First-principles data

r2SCAN predicts that Rh3PtZn4 (P4/mmm) has an electrons per atom (filled shells, Rh 4d) of 8.7, a band centre from the Fermi level (filled shells, Rh 4d) of -1.96 eV, an electrons per atom (filled shells, Pt 5d) of 9.3, a band centre from the Fermi level (filled shells, Pt 5d) of -3.28 eV, an electrons per atom (filled shells, Zn 3d) of 10 and a band centre from the Fermi level (filled shells, Zn 3d) of -6.84 eV.